HSE06 predicts that SnCdLi2Br6 (R3) (+1.5% biaxial strain in the (10-10) plane, other dimensions held) has a mean nearest-neighbour distance of 2.753 Å, a minimum first-shell coordination distance d_min of Cd of 2.775 Å and a longest Cd–neighbour distance in the first coordination sphere of 2.861 Å.
r2SCAN gives dimagnesium stannide (P63/mmc) (on the lattice of Mg2Ga) a mean nearest-neighbour distance of 2.958 Å and a ⟨d⟩ from the Sn site to its 12 NNs of 3.076 Å.
r2SCAN gives Pb4GeS3Se2 (I4mm) (on the lattice of Pb4SnS3Se2) a mean nearest-neighbour distance of 2.779 Å and a ⟨d⟩ from the Ge site to its 6 NNs of 2.992 Å.
r2SCAN gives ordered PbGe0.25Sn0.75 (Amm2) (-2.4% biaxial strain in the (010) plane, other dimensions held) a mean nearest-neighbour distance of 2.779 Å, a minimum first-shell coordination distance d_min of Pb of 2.761 Å and a longest Pb–neighbour distance in the first coordination sphere of 2.950 Å.
r2SCAN gives HfTaAlC (P-6m2) (on the lattice of TiTaAlC) a mean nearest-neighbour distance of 2.327 Å and a ⟨d⟩ from the Hf site to its 3 NNs of 2.193 Å.
r2SCAN gives GaCoHfMg (F-43m) (on the lattice of MgHfRhGa) a mean nearest-neighbour distance of 2.789 Å and a ⟨d⟩ from the Co site to its 8 NNs of 2.789 Å.
r2SCAN predicts that NaYO2 (R-3m) (on the lattice of YCuO2) has a mean nearest-neighbour distance of 2.000 Å and a ⟨d⟩ from the Na site to its 2 NNs of 1.923 Å.
r2SCAN gives NbVN2 (Pmm2) (on the lattice of TaNbN2) a mean nearest-neighbour distance of 2.220 Å and a ⟨d⟩ from the V site to its 6 NNs of 2.212 Å.
PBEsol predicts that Cu5YSb (P4/mmm) (on the lattice of YPd5Sb) has a mean nearest-neighbour distance of 2.712 Å and a mean first-shell distance ⟨R⟩ for the Cu site of 2.874 Å.
r2SCAN predicts that TiZrBSe (P-6m2) (on the lattice of ZrTiCSe) has a mean nearest-neighbour distance of 2.380 Å and a ⟨d⟩ from the B site to its 6 NNs of 2.303 Å.
r2SCAN predicts that Sn8AuAgIr2 (I4/mmm) (+6.75% shear strain between [001] and [100]) has a mean nearest-neighbour distance of 2.766 Å, a minimum first-shell coordination distance d_min of Au of 2.826 Å and a longest Au–neighbour distance in the first coordination sphere of 2.935 Å.
r2SCAN gives SnLiBr3 (P21/m) (+3.38% shear strain between [100] and [010]) a mean nearest-neighbour distance of 2.669 Å, a minimum first-shell coordination distance d_min of Br of 2.531 Å and a longest Br–neighbour distance in the first coordination sphere of 3.138 Å.